Calculated properties

crystal & system & functional & remark & result \\
\hline
Σ87 (11 -7 2)[11-2] symmetric tilt grain boundary in bcc Ta & - & RPBE & the same calculation in r2SCAN missed its lab check; may depend on the cell's size & grain boundary energy 1.417 J/m² \\
splitting of CH2CH* into CH2* and CH* on the tetragonal MoSi2(112) surface with silicon as the outermost layer & - & RPBE//rev-vdW-DF2 & not checked against measurements; the surface itself rearranges & reaction energy (each species adsorbed separately) -0.04 eV \\
gaseous Si(NEtMe)(OMe)3 & name: (ethylmethylamino)trimethoxysilane & ωB97M-V//ωB97X-D3(BJ) & - & change in the cation's energy on relaxing from the neutral's geometry -0.70 eV \\
the gas-phase reaction Ru(CO)4(SMe2) → Ru(CO)3(SMe2) + CO & - & a collision-limit estimate on r2SCAN-D4//PBE0-D3(BJ) & not checked against measurements & log10 of an upper bound on the high-pressure rate constant in s⁻¹ (200 °C) 3.3; log10 of an upper bound on the high-pressure rate constant in s⁻¹ (300 °C) 5.8; log10 of an upper bound on the high-pressure rate constant in s⁻¹ (400 °C) 7.6 \\
reaction Zn(Me-amd)(C2H5)* → Zn(Me-amd)* + C2H5* on Ir(111) & Me-amd: N,N'-dimethylacetamidinate & RPBE//rev-vdW-DF2 & this method puts whole depositions too far uphill & reaction energy (each species adsorbed separately) -0.46 eV \\
(110) face of rutile TiO2 without adsorbates & etch step CH3F(g) → CH3 (on 1 O) + F (on 1 Ti) (CH3F breaking its C-F bond), 1.15 nm² supercell & rev-vdW-DF2//r2SCAN+rVV10 & not checked against measurements; sensitive to the slab's thickness & adsorption energy before reaction (negative if bound) -0.62 eV; reaction energy (from the separated reactants to the product) -1.64 eV \\
gas-phase dissociation TaCl5(py) → TaCl5 + pyridine & py: pyridine & r2SCAN-D4//ωB97X-D3(BJ) & not checked against measurements & bond dissociation energy at 0 K 1.24 eV \\
alpha-Al2O3 & vacancy–Cl complex (Va_{Al}–Cl_{O}), charge -1, spin 1/2, about C1 symmetry, nucleus: Al with 6 O at 1.82 to 2.00 Å, 1.88 Å from the atom with the most spin & DD-PBE0 on HSE06 geometries & the isotropic part lacks core polarization & isotropic ²⁷Al hyperfine coupling a -19.1 MHz; axial ²⁷Al hyperfine coupling b (A∥ = a + 2b) 1.40 MHz \\